Compound & Space group & Case & Functional & Result \\
\hline
CoMn₂Ge & F4̄3m, no. 216 & niobium substitutional on germanium, 1 in 8 & r2SCAN+rVV10 & electronic DOS in a window of about ±0.4 eV centered on the Fermi energy 0.562 states/eV per atom; spin polarization ratio near the Fermi energy -37.19 %; net spin magnetization integrated over the cell 66 μ_B; largest local magnetic moment (spin contribution) 3.756 μ_B \\
V₃Nb₄TaZr₄N₄ & I4mm, no. 107 & - & DFT-r2SCAN & electronic DOS in a window of about ±0.4 eV centered on the Fermi energy 0.756 states/eV per atom; ΔH_mix relative to ZrTaNbN (P4mm) and ZrNbVN (P4mm) -1.035 meV/atom \\
Ga₃Pt₄Y₂Si & P4̄m2, no. 115 & arsenic substitutional on silicon, 1 in 4 & DFT-r2SCAN & electronic DOS in a window of about ±0.4 eV centered on the Fermi energy 0.406 states/eV per atom \\
BiCuCa & P31m, no. 157 & - & DFT-PBEsol & electronic DOS in a window of about ±0.4 eV centered on the Fermi energy 0.114 states/eV per atom \\